First-principles data

At the LAK on r²SCAN geometries level, In2O3:I (Ia-3, [I] = 4.8×10²⁰ cm⁻³, 1.04% of O sites) (periodic array of neutral dopants, at the undoped r2SCAN lattice, no spin-orbit coupling) (remark: not checked against measurements) shows a v_doped/v_undoped (band velocity at the Fermi surface, supercell folding corrected) of 0.99, a spectral weight of the unfolded band at the Fermi surface of 97 %, a fraction of the band's weight on iodine at the Fermi surface of 0.8 % and a band weight on replaced host atom (undoped, at FS) of 0.4 %.
At the LAK on r²SCAN geometries level, an In atom (bonded to 5 O at 2.05 to 2.28 Å) in amorphous In-Ga-O with In:Ga = 1:1 (defect-free, quenched sample 8) (remark: such values missed their lab check, which had only other elements; a learned potential made the glass) shows a ¹¹⁵In nuclear quadrupole coupling constant (C_Q) of 314 MHz.